Task: estimate the r2SCAN+U result for orthorhombic perovskite CaCrO3.
Answer: ρ 4.44 g/cc and formation energy with respect to competing phases 47 meV/atom

Q: What does r2SCAN give for Sc4B3Bi in P3m1?
A: The ρ is 5.27 g/cc, the formation energy with respect to competing phases is 64 meV/atom, the cohesive energy (E_coh) is 5.31 eV atom⁻¹ and the N(EF) is 0.47 per eV per atom.

Task: estimate the r2SCAN+rVV10 result for NbMoMn3P5 in Pmn21.
Answer: ρ 5.98 g/cc, formation energy with respect to competing phases 17 meV/atom, cohesive energy (E_coh) 4.80 eV atom⁻¹ and N(EF) 0.45 per eV per atom

Q: What does r2SCAN+rVV10 give for GeSi2P4 in P-1?
A: The ρ is 3.57 g/cc, the formation energy with respect to competing phases is 60 meV/atom, the cohesive energy (E_coh) is 4.07 eV atom⁻¹ and the N(EF) is 0.10 per eV per atom.

Q: What does r2SCAN give for Fe7Al4Ge6 in Im-3m?
A: The ρ is 6.80 g/cc, the formation energy with respect to competing phases is 149 meV/atom, the cohesive energy (E_coh) is 4.13 eV atom⁻¹ and the N(EF) is 0.33 per eV per atom.

Task: estimate the r2SCAN result for BaRh2Ge2As4 in Pc.
Answer: ρ 6.66 g/cc, formation energy with respect to competing phases 127 meV/atom, cohesive energy (E_coh) 4.10 eV atom⁻¹ and N(EF) 0.17 per eV per atom

Task: estimate the r2SCAN result for Mg2CrAu in C2/m.
Answer: ρ 6.96 g/cc, formation energy with respect to competing phases 73 meV/atom, cohesive energy (E_coh) 2.89 eV atom⁻¹ and N(EF) 0.32 per eV per atom

Task: estimate the r2SCAN+U result for Fe(BF4)F in C2/c.
Answer: ρ 2.93 g/cc and formation energy with respect to competing phases 5 meV/atom

Task: estimate the r2SCAN result for Ba2MnAlN3 in P-1.
Answer: ρ 5.29 g/cc, formation energy with respect to competing phases 102 meV/atom and cohesive energy (E_coh) 4.52 eV atom⁻¹

Q: What does r2SCAN+rVV10 give for CoTiW2S6 in Pmmn?
A: The ρ is 6.81 g/cc, the formation energy with respect to competing phases is 47 meV/atom, the cohesive energy (E_coh) is 5.50 eV atom⁻¹ and the N(EF) is 0.15 per eV per atom.

Task: estimate the r2SCAN+rVV10 result for BiRhRuO6 in P21/m (no spin).
Answer: ρ 8.08 g/cc, cohesive energy (E_coh) 4.67 eV atom⁻¹ and N(EF) 0.645 per eV per atom

Task: estimate the r2SCAN result for WReC2 in P63/mmc.
Answer: ρ 16.04 g/cc, formation energy with respect to competing phases 172 meV/atom, cohesive energy (E_coh) 7.63 eV atom⁻¹ and N(EF) 0.22 per eV per atom

Task: estimate the PBEsol result for LaNi3Au2 in P6/mmm.
Answer: ρ 11.91 g/cc, formation energy with respect to competing phases 53 meV/atom and N(EF) 0.75 per eV per atom

Task: estimate the r2SCAN+rVV10 result for Cu2TiO3(SeO3) in P-1.
Answer: ρ 4.78 g/cc, formation energy with respect to competing phases 101 meV/atom and cohesive energy (E_coh) 4.79 eV atom⁻¹

Q: What does r2SCAN+U give for CoCrZrO5 in P-1?
A: The ρ is 5.64 g/cc and the formation energy with respect to competing phases is 53 meV/atom.

Task: estimate the r2SCAN result for ScIrO4 in P21/c.
Answer: ρ 7.46 g/cc, formation energy with respect to competing phases 29 meV/atom and cohesive energy (E_coh) 5.81 eV atom⁻¹

Q: What does r2SCAN give for MgSc2GaZrN5 in P3m1?
A: The ρ is 4.81 g/cc, the formation energy with respect to competing phases is 63 meV/atom and the cohesive energy (E_coh) is 5.81 eV atom⁻¹.

Task: estimate the r2SCAN result for NaTlBr2F2 in R-3m.
Answer: ρ 5.64 g/cc, formation energy with respect to competing phases 125 meV/atom and cohesive energy (E_coh) 2.85 eV atom⁻¹

Task: estimate the r2SCAN result for Ta5Re2Os8Al5 in I4/m.
Answer: ρ 16.34 g/cc, formation energy with respect to competing phases 36 meV/atom, cohesive energy (E_coh) 7.47 eV atom⁻¹ and N(EF) 0.29 per eV per atom

Q: What does r2SCAN give for InNbWN4 in Pmma?
A: The ρ is 8.58 g/cc, the formation energy with respect to competing phases is 256 meV/atom, the cohesive energy (E_coh) is 5.52 eV atom⁻¹ and the N(EF) is 0.29 per eV per atom.

Q: What does r2SCAN give for ZrMoO4 in P-421m?
A: The ρ is 5.81 g/cc, the formation energy with respect to competing phases is 61 meV/atom, the cohesive energy (E_coh) is 6.65 eV atom⁻¹ and the N(EF) is 0.06 per eV per atom.

Task: estimate the r2SCAN result for TiPdAuIn in F-43m.
Answer: ρ 11.26 g/cc, formation energy with respect to competing phases 63 meV/atom, cohesive energy (E_coh) 4.14 eV atom⁻¹ and N(EF) 0.56 per eV per atom

Task: estimate the revTPSS result for Fe2IrBe in Imma.
Answer: ρ 11.57 g/cc and N(EF) 0.82 per eV per atom

Q: What does r2SCAN give for Ca2Pt2O5 in P21/m?
A: The ρ is 8.20 g/cc and the cohesive energy (E_coh) is 5.10 eV atom⁻¹.